At the HSE06 level, Fe at an interstitial site in sapphire (aluminium oxide) (most stable geometry for each charge state) (remark: the spin is unsure; not checked against measurements) shows a relaxation volume in charge state +2 with the Fermi level at the valence band maximum of 9.9 Å3, a relaxation volume (charge state +2, electron reservoir at the CBM) of 26.3 Å3, a gradient of formation energy against tensile biaxial strain, (001) plane, charge +2, p-type limit (EF at VBM) of 46 meV/% and a ∂E_form/∂ε for [100] uniaxial loading with free lateral relaxation, tensile strain positive, charge +2, Fermi energy at the VBM of 16 meV/%.